First-principles data

Within PBEsol, tetragonal GaFe<sub>6</sub>Ta in P4/mmm, no. 123 (-1.5% strain applied along the [001] axis) is found to have a magnetic moment of 1.42 μB/atom. GaB5P6 in P3m1 was studied in MS-B86bl, where its density of states within about 0.4 eV of the Fermi level equals 0.076 states/eV per atom. Within r2SCAN, tetragonal SnC<sub>9</sub>Si<sub>2</sub> in P-4m2, no. 115 is found to have a volume of 8.7 Å³/atom. Within MS-PBEl, tetragonal ordered Nb<sub>0.75</sub>Ta<sub>0.25</sub>Mo in P4/mmm, no. 123 (remark: doubtful: it includes the strain energy of another functional's geometry) is found to have a formation energy of -0.15 eV/atom.